DFT results

gas-phase reaction HfCp2Cl2 + SiH3NHSiH3 → Hf(N(SiH3)2)Cp2Cl + HCl, second reactant: a molecular model of an imide bridge; surface modeled: silicon nitride
functional: transition-state theory with Eckart tunneling on PBE0-D3(BJ)//ωB97X-D3(BJ)
remark: not checked against measurements
log10 of the rate constant in cm³ molecule⁻¹ s⁻¹ (100 °C, high-pressure limit): -25.1
log10 of the rate constant in cm³ molecule⁻¹ s⁻¹ (200 °C, high-pressure limit): -23.3
log10 of the rate constant in cm³ molecule⁻¹ s⁻¹ (300 °C, high-pressure limit): -22.1
log10 of the rate constant in cm³ molecule⁻¹ s⁻¹ (400 °C, high-pressure limit): -21.2

gaseous Al(O2CH), name: (formato)aluminium
functional: ωB97M-V//ωB97X-D3(BJ)
remark: the ion is at best metastable
Al 3p share of the extra electron's orbital in the rearranged anion: 96 %
root-mean-square radius of the extra electron's orbital in the rearranged anion: 2.9 Å

HCl attack on a Ge(OH)F2-OGe(OH)3 cluster representing GeO2 with Ge–O bond rupture in aqueous medium, 3 further explicit waters, etchant at 1 mol/L, its parts already together, associative path
functional: ωB97M-V/SMD//B3LYP-D4
remark: this method missed its lab check; the change with temperature is unreliable
Gibbs energy barrier at 80 °C (largest rise from the reactants or any minimum reached first): 25.9 kJ/mol
log10 of the Eyring rate per bond in s⁻¹ (80 °C, 1 mol/L of preassociated etchant): 9.0

w-AlN, Sb-for-Al substitution, charge +2
functional: r2SCAN + T-matrix
remark: not checked against measurements; the defect's scattering is probably a little low; a weak resonance can come from the cell's size
resonant phonon-scattering frequency: 4.2 THz

wurtzite GaN alloyed with Ca and Si at 16.7% and 16.7% of the cation sites, respectively, stress-free, one quasi-random Ga32Ca8Si8N48 cell
functional: r2SCAN+rVV10
density: 5.064 g/cm³
effective polar phonon frequency (perpendicular to c): 512 cm-1
effective polar phonon frequency (along c): 479 cm-1

bare (110) surface of rutile TiO2, etch step CH3F(g) → CH3 (on 1 O) + F (on 1 Ti) (CH3F breaking its C-F bond), 1.15 nm² cell
functional: RPBE//r2SCAN+rVV10
remark: not checked against measurements; sensitive to the slab's thickness
activation barrier (from the adsorbed state): 2.00 eV
transition-state energy (relative to the separated reactants): 1.97 eV
reverse barrier: 2.93 eV

isolated neutral Cr–Br atom pair, lowest electronic state found, head-on collision, by centre-of-mass energy
functional: scalar-relativistic Hartree-Fock
remark: not checked against measurements
distance of closest approach (at 1 eV): 1.862 Å
distance of closest approach (at 3 eV): 1.773 Å
distance of closest approach (at 10 eV): 1.581 Å
distance of closest approach (at 30 eV): 1.336 Å
distance of closest approach (at 100 eV): 1.044 Å
distance of closest approach (at 300 eV): 0.801 Å

reaction cyclo[C(CCH2)CHCHCHCH]* → cyclo[C(C)CHCHCHCH]* + CH2* on Ni-terminated δ-Ni2Si(100) (axes b < a < c)
functional: optB88-vdW//rev-vdW-DF2
remark: not checked against measurements
reaction energy (each species adsorbed separately): 0.80 eV

a single Co adatom on TiN(111), with a full layer of NH in the places of the next N, unreacted with the surface
functional: RPBE
remark: the same calculation in r2SCAN+rVV10 missed its lab check; an idealized termination
binding energy against the free atom (positive if bound): 2.39 eV

Mo(cyclo[CCHCHCHCH])Cp adsorbed on Si-terminated hexagonal MoSi2(10-11)
functional: RPBE//rev-vdW-DF2
remark: the same calculation in rev-vdW-DF2 missed its lab check
formation energy (against Mo(s), CH4(g) and H2(g)): 12.47 eV

reaction SiH2Cl2* → SiH2Cl* + Cl* on Co/Si-terminated CoSi(100) precovered with 8.5 Cl per nm², 1.17 nm² cell
functional: harmonic transition-state theory on optB88-vdW//rev-vdW-DF2
remark: the same calculation in rev-vdW-DF2 missed its lab check on clean surfaces' barriers; the surface itself rearranges; the layer rearranges into a higher form than its reference, and a lower one may exist
log10 of the backward rate constant in s⁻¹ (300 °C, per site at unit coverages): 0.0

180° domain boundary on (10-10) in wurtzite LiI, the zigzag inversion boundary IDB*, at -3% biaxial strain across the polar axis
functional: HSE06 on r2SCAN+rVV10 geometries
remark: not checked against measurements
wall energy: 28.5 mJ/m²
barrier for the whole wall to move one step: 70.3 mJ/m²

reaction Rh(hfac)(CO)2(g) + 3 HCOOH(g) → Rh(s) + 10 CO(g) + 1/2 H2(g) + 6 HF(g), hfac: hexafluoroacetylacetonate
functional: CCSD(T) with measured sublimation enthalpies
reaction enthalpy at 298 K: 2.40 eV

NiSi2 (Fm-3m), randomly placed Ge atoms on Si sites, 2.9 per 100 lattice sites, or 4% of the Si sites
functional: r2SCAN on PBEsol geometries
rough share of the projected density of states at the Fermi level (on Ni): 65 %
rough share of the projected density of states at the Fermi level (on Si): 32 %
rough share of the projected density of states at the Fermi level (on Ge): 3 %

elementary step SiH2N(C(CH3)(NCH3))(CH3)* → SiH2* + Me-amd* over Si-terminated IrSi(011) in the b < a < c setting, Me-amd: N,N'-dimethylacetamidinate
functional: rev-vdW-DF2
N-Si distance in the transition state (breaking bond): 2.69 Å
magnitude of the transition state's imaginary frequency (rigid slab): 64 cm-1
net Bader charge on the adsorbate in the transition state: -0.76 e
zero-point correction to the forward barrier: -0.06 eV

pseudomorphic V overlayer on Au(110), 2 monolayers
functional: r2SCAN+rVV10
work function: 3.65 eV
shortest distance from the first layer to substrate Au: 2.79 Å
Bader charge per atom of the first layer: 0.60 e
magnitude of the top layer's Hirshfeld spin moment per atom: 2.79 μB
top layer's d-band centre relative to the Fermi level: 1.04 eV